DFT results

## molybdenum–indium neutral-atom pair in isolation, lowest electronic state found, spin-unrestricted
scalar-relativistic r2SCAN results
expectation value of S² (0.8 Å apart): 0.77
expectation value of S² (0.9 Å apart): 0.77
expectation value of S² (1 Å apart): 0.76
expectation value of S² (1.1 Å apart): 0.76
expectation value of S² (1.2 Å apart): 0.77
expectation value of S² (1.3 Å apart): 0.78

## aqueous species Sc(NH3)(H2O)7³⁺, square antiprismatic, singlet
B3LYP-D4/C-PCM with 12 explicit outer waters results
mean bond length from Sc to ammonia: 2.341 Å
mean bond length from Sc to water: 2.255 Å
number of hydrogen bonds donated to the outer waters: 11
number of hydrogen bonds accepted from the outer waters: 2

## bare monoclinic HfO2(001), surface Hf atom (bonded to 5 O, and to Cl of the adsorbate; 0.8 Å below the adsorbate-free surface's top heavy atom; Hf-O 1.93 to 2.33 Å, Hf-adsorbate Cl 2.77 Å; one of 2 alike) beside reacted BCl3 (split into BCl2 (on Hf and O) and Cl (on Hf)), coverage 0.95 per nm²
HSE06 ΔSCF on r2SCAN+rVV10 geometries results
remark: its lab check passed, but had no case like this; the surface is metastable, as it has a lower form; its calibration, in a metal, may not carry over; other products may be lower; less sure for a transition metal in a compound
core-level Hf 4f7/2 binding energy (from the vacuum level of the adsorbate-free surface, calibrated to one measured line): 22.41 eV

## yttrium–osmium neutral-atom pair in isolation, lowest electronic state found, head-on collision, by centre-of-mass energy
scalar-relativistic CCSD(T) results
remark: not checked against measurements
distance of closest approach (at 300 eV): 0.943 Å
distance of closest approach (at 1000 eV): 0.707 Å

## Hf0.5Zr0.5O2 (polar orthorhombic Pca2₁) doped with Mg on 3.12% of the cation sublattice and charge-balanced by vacancies on 1.56% of O sites, (001) film at +2% biaxial strain, one quasi-random Zr16Hf15MgO63 cell
DFT-LDA results
remark: not checked against measurements
lattice constant a: 5.292 Å
lattice constant b: 5.096 Å
lattice constant c: 4.962 Å

## gas-phase reaction Si(OEt)4 + NH3 → Si(NH2)(OEt)3 + EtOH
ωB97M(2)//PBE0-D3(BJ) results
remark: not checked against measurements; the barrier from the reactants' complex may be much higher
activation enthalpy at 298 K (one step, from separated reactants): 120.7 kJ/mol

## gas-phase ligand-exchange reaction HfCl4 + SiH2I2 → HfCl3I + SiH2ClI
CCSD(T)//ωB97X-D3(BJ) results
remark: not checked against measurements
reaction enthalpy at 298 K: 1.1 kJ/mol

## diamond cubic Si (Fd-3m), vacancy of Si next to a vacancy of Si, charge -1, spin 1/2, about Cs symmetry, nucleus: Si with 4 Si at 2.36 to 2.37 Å, 3.9 Å from the atom with the most spin, mean of 2 alike
DD-PBE0 on HSE06 geometries results
remark: the ground state is unsure; may not be the lowest state of this charge; may be spin-contaminated; not the lowest state that a search found; the isotropic part lacks core polarization
isotropic ²⁹Si hyperfine coupling a: -17.6 MHz
axial ²⁹Si hyperfine coupling b (A∥ = a + 2b): -2.95 MHz

## CF2 adsorbed on diamond(100)-(2×1), with one H on each dimer atom, coverage 0.99 per nm², intact
RPBE-D3//r2SCAN+rVV10 results
remark: not checked against measurements
adsorption energy (negative if bound): -0.12 eV

## amorphous SiO2 with 4.1 OH per nm², reaction O-H* + O-Hf(NEtMe)3* → (O)2Hf(NEtMe)2* + HNEtMe (later ligand exchange; following O-H* + Hf(NEtMe)4 → O-Hf(NEtMe)3* + HNEtMe; the grafted Hf is bonded to one O of the surface), 1.45 nm² cell
HSE06-D3(BJ)//r2SCAN+rVV10 results
remark: r2SCAN+rVV10 missed its lab check on barriers; may be largely strain; one patch of a glass that a learned potential made
activation barrier: 0.15 eV
reverse barrier (from the adsorbed products): 0.79 eV
overall barrier (largest rise from any state to a later one, desorption included): 0.53 eV

## single Cr atom on suspended 1H-MoS2 monolayer with three S-column vacancies surrounding a single ring
HSE06+rVV10 on r2SCAN+rVV10 geometries results
remark: not checked against measurements; assumes that the spin changes freely; leaving the opening costs more
barrier to pass through the sheet from where it lands: 1.84 eV

## clean tungsten (110) surface, reaction HfCp2Me2 → Hf(C5H5)2Me* + Me* (HfCp2Me2 = bis(cyclopentadienyl)dimethylhafnium) at a full inhibitor layer of ethanol (bound by EtOH → C2H5O* + ½ H2; 6.7 per nm²), less one molecule per cell,, 1.48 nm² cell, gas at 10 Pa
transition-state theory on rev-vdW-DF2//r2SCAN+rVV10 results
remark: not checked against measurements; a product has no bond to the surface, and might desorb; an unconfirmed saddle; the product can fall back, so it assumes a further step that takes 1 s; the reference layer relaxed to a lower form; with estimated vibrations
log10 of the net rate per site in s⁻¹, ignoring competing reactions (150 °C): -24.3
log10 of the net rate per site in s⁻¹, ignoring competing reactions (250 °C): -21.5
log10 of the net rate per site in s⁻¹, ignoring competing reactions (350 °C): -20.7

## ZrO2:Ce (antipolar Pbca, 12.5% of cation sites, adjacent cation planes ⊥ polar-phase b filled sequentially), stress-free, Zr28Ce4O64 cell
DFT (r2SCAN) results
shortest edge of the pseudocubic cell: 5.107 Å
middle edge of the pseudocubic cell: 5.151 Å
longest edge of the pseudocubic cell: 5.300 Å

## monoclinic (P21/c) Hf0.5Zr0.5O2 with Al on 3.12% and Y on 3.12% of cation sites and compensating vacancies on 1.56% of O sites, stress-free, one quasi-random Hf15Zr15AlYO63 cell
DFT (PBEsol) results
remark: not checked against measurements
energy relative to the polar Pca21 phase: -52.5 meV per formula unit

## AlN, Sb_{Al} defect, neutral, 1e20 defects/cm³
PBEsol (partly with r2SCAN force constants) + T-matrix and Boltzmann transport results
remark: the same calculation in r2SCAN missed its lab check
mean phonon-defect scattering rate (2 THz): 49 ns⁻¹
mean phonon-defect scattering rate (3 THz): 150 ns⁻¹
mean phonon-defect scattering rate (4 THz): 190 ns⁻¹
mean phonon-defect scattering rate (6 THz): 100 ns⁻¹
mean phonon-defect scattering rate (8 THz): 120 ns⁻¹
mean phonon-defect scattering rate (12 THz): 120 ns⁻¹

## clean (10-10) surface of GaN, C atom (in C2H3O2; bonded to 3 H and C) of reacted acetic acid (split into C2H3O2 (on Ga) and H (on N)), coverage 1.01 per nm²
r2SCAN ΔSCF on r2SCAN+rVV10 geometries results
remark: not checked against measurements; other products may be lower
core-level C 1s binding-energy shift (relative to C bonded to 3 H and C in gaseous AcOH): -0.91 eV
initial-state part of the C 1s shift (relative to C bonded to 3 H and C in gaseous AcOH): 0.41 eV
final-state (screening) part of the C 1s shift (relative to C bonded to 3 H and C in gaseous AcOH): -1.32 eV

## the reaction CH2C(C)C* + O* → CHC(C)C* + OH* on Ru(10-15)
RPBE//rev-vdW-DF2 results
remark: not checked against measurements
reaction energy (each species adsorbed separately): 1.03 eV

## c-In2O3, Al_{i} defect
r2SCAN with HSE06 band edges + a hydrogenic model with r2SCAN's band mass results
remark: a lower state may be missing; the host's gap may be too narrow
transition level above valence band (+2/+1): 2.50 eV
transition level below conduction band (+2/+1): 0.10 eV
transition level above valence band (+1/0): 2.58 eV
transition level below conduction band (+1/0): 0.03 eV

## dissociative attachment (e + MoS → Mo + S⁻, gas phase)
CCSD(T)//ωB97X-D3(BJ) results
remark: not checked against measurements
thermochemical threshold energy at 0 K: 1.70 eV

## additional Cl atom in a-Ti42Si8N50, in one cell, at the most stable site, with nearby atoms Si 2.16, Ti 2.55, Ti 3.09 Å away
DFT (r2SCAN) results
remark: a most stable site has a host atom moved to another place, and a lower one may have been missed; a learned potential made the glass
vibrational frequency of Cl in the fixed host (lowest of three modes): 180 cm⁻¹
vibrational frequency of Cl in the fixed host (middle of three modes): 216 cm⁻¹
vibrational frequency of Cl in the fixed host (highest of three modes): 325 cm⁻¹

## single F-for-Ni substitution 1.4 Å under the terminating Al plane of NiAl(100), F relaxes off the site
r2SCAN+rVV10 on rescaled rev-vdW-DF2 geometries results
remark: the same calculation in rev-vdW-DF2 missed its lab check on pure metals; metastable, as the impurity lies over 1 eV lower away from the site
segregation energy (from the like site 4.3 Å deep, negative if this site is favored): -0.06 eV

## a-Ta2O5 with an OH site density of 4.7 sites/nm², (1-ethyl-1,4-cyclohexadiene)(ethylbenzene)ruthenium adsorbed, 1.27 nm² cell
transition-state theory on ωB97M-V//r2SCAN+rVV10 results
remark: not checked against measurements; one patch of a glass that a learned potential made; the slab has a lower form
Arrhenius activation energy of molecular desorption (250 °C): 1.48 eV
log10 of the rate constant of molecular desorption in s⁻¹ (150 °C): 0.8
log10 of the rate constant of molecular desorption in s⁻¹ (250 °C): 4.2
log10 of the rate constant of molecular desorption in s⁻¹ (350 °C): 6.5
log10 of the rate constant of molecular desorption in s⁻¹ (450 °C): 8.1

## amorphous InGaZnO4 generated with a cooling rate of 3 K/ps, O atom (bonded to 1 In, 1 Ga and 1 Zn; 2.73 Å from the defect) at an O vacancy (charge +2; the missing O was bonded to 1 In, 1 Ga and 2 Zn; nearest metals Zn at 1.8 Å, Zn at 1.8 Å, Ga at 2.7 Å, In at 3.0 Å and Zn at 3.0 Å)
LAK on r2SCAN geometries results
remark: such values missed their lab check; a learned potential made the glass; includes a lasting rearrangement of the glass; the sign means little, as η is near 1
quadrupole coupling C_Q of ¹⁷O: -4.53 MHz

## aqueous-phase reaction CeF3(H2O)3 → CeF3(OH)⁻ + 2 H2O + H⁺
PBE0-D3(BJ)/SMD//B3LYP-D4 with no outer waters and a literature proton hydration energy results
remark: the same calculation in ωB97M-V/SMD missed its lab check; the method's mean absolute error on like measurements is 4.1 log units
pKa at 25 °C: 13.9